Simulation summary

When bis(cyclopentadienyl)ruthenium adsorbed on F-terminated amorphous HfO₂ (6.7 F nm⁻²) (1.19 nm² supercell, gas pressure 10 Pa) is calculated with transition-state theory on r2SCAN+rVV10 (remark: not checked against measurements; one patch of a glass that a learned potential made; the slab has a lower form), the log10 of the equilibrium fractional coverage by the intact molecule, ignoring reactions (250 °C) is -2.9.
When HfCl4 adsorbed on a full inhibitor layer of FC6H4NH2 (bound by FC6H4NH2 → C6H5NF* + ½ H2; 5.4 per nm²) on clean (111) surface of copper (1.48 nm² supercell, gas pressure 10 Pa) is calculated with transition-state theory on rev-vdW-DF2//r2SCAN+rVV10 (remark: not checked against measurements; with estimated vibrations), the log10 of the equilibrium fractional coverage by the intact molecule, ignoring reactions (250 °C) is -9.8.
We ran transition-state theory on optB88-vdW//r2SCAN+rVV10 on RuO4 adsorbed on a full inhibitor layer of benzenethiol (bound by PhSH → C6H5S* + ½ H2; 1.9 per nm²) on bare Ru(0001) (1.57 nm² cell, gas at 10 Pa) (remark: not checked against measurements; with estimated vibrations) and found that its log10 of the equilibrium fractional coverage by the intact molecule, ignoring reactions (250 °C) is 0.0.
When MoCl5 adsorbed on a full inhibitor layer of CF3C2H4SH (bound by CF3C2H4SH → C3H4SF3* + ½ H2; 6.1 per nm²) on clean (110) surface of tungsten (1.48 nm² supercell, gas pressure 10 Pa) is calculated with transition-state theory on r2SCAN+rVV10 (remark: not checked against measurements; with estimated vibrations), the log10 of the equilibrium fractional coverage by the intact molecule, ignoring reactions (400 °C) is -11.0.
When bis(hexafluoroacetylacetonato)copper adsorbed on amorphous SiO₂ with 4.1×10¹⁴ OH/cm² (2.90 nm² supercell, gas pressure 10 Pa) is calculated with transition-state theory on optB88-vdW//r2SCAN+rVV10 (remark: not checked against measurements; one patch of a glass that a learned potential made; the slab has a lower form), the log10 of the equilibrium fractional coverage by the intact molecule, ignoring reactions (250 °C) is -0.5.
When trimethylindium adsorbed on a full inhibitor layer of (dimethylamino)trimethylsilane (bound by SiMe3(NMe2) + H* → SiC3H9* + C2H7N; 2.7 per nm²), less one molecule per cell, on amorphous Al₂O₃ with 7.2×10¹⁴ OH/cm² (1.11 nm² supercell, gas pressure 10 Pa) is calculated with transition-state theory on optB88-vdW//r2SCAN+rVV10 (remark: not checked against measurements; one patch of a glass that a learned potential made; the slab has a lower form; with estimated vibrations), the log10 of the equilibrium fractional coverage by the intact molecule, ignoring reactions (250 °C) is -2.8.
We ran transition-state theory on optB88-vdW//r2SCAN+rVV10 on tricarbonyl(trimethylenemethane)ruthenium adsorbed on a full inhibitor layer of butanethiol (bound by BuSH → C4H9S* + H*; 2.5 per nm²) on clean (100) surface of TiC (1.21 nm² supercell, gas pressure 10 Pa) (remark: not checked against measurements; with estimated vibrations) and found that its log10 of the equilibrium fractional coverage by the intact molecule, ignoring reactions (250 °C) is -6.7.
We ran transition-state theory on rev-vdW-DF2//r2SCAN+rVV10 on triisobutylaluminium adsorbed on a full inhibitor layer of butanethiol (bound by BuSH → C4H9S* + ½ H2; 5.9 per nm²) on bare Mo(110) (1.54 nm² cell, gas at 10 Pa) (remark: not checked against measurements; with estimated vibrations) and found that its log10 of the equilibrium fractional coverage by the intact molecule, ignoring reactions (250 °C) is -10.3.
We ran transition-state theory on optB88-vdW//r2SCAN+rVV10 on H2 adsorbed on non-crystalline Ta₂O₅ with 4.7 OH groups per square nanometre and Mo(=NtBu)2(NMe2) grafted onto O by dimethylamine elimination between Mo(=NtBu)2(NMe2)2 and a surface O-H group (1.27 nm² supercell, gas pressure 10 Pa) (remark: not checked against measurements; one patch of a glass that a learned potential made; the reference surface relaxed to a lower form; the slab has a lower form) and found that its log10 of the equilibrium fractional coverage by the intact molecule, ignoring reactions (250 °C) is -7.7.
When MoOCl4 adsorbed on TiN(111), with a full layer of F in the places of the next N (0.93 nm² cell, gas at 10 Pa) is calculated with transition-state theory on r2SCAN+rVV10 (remark: not checked against measurements; includes a rearrangement of the surface), the log10 of the equilibrium fractional coverage by the intact molecule, ignoring reactions (250 °C) is -2.0.
We ran transition-state theory on optB88-vdW//r2SCAN+rVV10 on bis(cyclopentadienyl)nickel adsorbed on amorphous Si₃N₄ with 4.3×10¹⁴ cm⁻² NH₂ and 4.3×10¹⁴ cm⁻² NH (1.16 nm² supercell, gas pressure 10 Pa) (remark: not checked against measurements; one patch of a glass that a learned potential made; the slab has a lower form) and found that its log10 of the equilibrium fractional coverage by the intact molecule, ignoring reactions (250 °C) is -5.4.